Computed values

[vdW-DF-C09] LiAlO2 [I-42d], I-4 order: configurational energy (I-42d ordering taken as zero) = 0.000 meV/atom